DFT results

bare, unpassivated ($\bar{1}$11) surface of the monoclinic polymorph of HfO$_{2}$, I atom (bonded to 2 Hf of the surface) of reacted SiI4 (split into I3Si (on Hf and O) and I (on Hf)), adsorption density 0.76 nm⁻²
functional: HSE06 ΔSCF on r2SCAN+rVV10 geometries
remark: its lab check passed, but had no case like this; other products may be lower
core-level I 3d5/2 binding energy (from the vacuum level of the adsorbate-free surface, calibrated to one measured line): 623.97 eV